Calculated properties

| crystal | space group | case | functional | remark | γ_surf [J/m2] |
|---|---|---|---|---|---|
| Al5P2Sb3 | Imm2 | (100) surface, 4.2 Å film | MACE-MPA-0 (machine-learned potential) | - | 0.49 |
| Rb₂HOBr | P2₁/m, monoclinic | (010) slab, film thickness 6.6 Å | PET-OMAD-S (machine-learned potential) | - | 0.22 |
| AlB2-type uranium diboride | - | (112̄0) slab, film thickness 10.7 Å | HSE | doubtful: it includes the strain energy of another functional's geometry | 3.30 |
| PtY₂ | Pnma, orthorhombic | (001) slab, film thickness 4.4 Å | GGA-PBEsol | - | 0.86 |